DFT results

At the r2SCAN+rVV10 level, the (100) surface of Cu2ZnO3 (space group Pmmn) (7.8 Å film) shows a surface energy of 1.14 J m-2.

According to HSE06 hybrid DFT, the Ge3Si2C(11-20) surface (space group No. 156) (3.7 Å film) (remark: doubtful: it includes the strain energy of another functional's geometry) has a surface energy of 0.72 J m-2.

According to r2SCAN meta-GGA, the (001) surface of Fe2Pd8Sb (space group C2/m) (11.8 Å film) has a surface energy of 1.84 J m-2.

At the r2SCAN+rVV10 level, the (001) surface of YNi2Zn (space group Pmma) (6.5 Å film) shows a surface energy of 1.18 J m-2.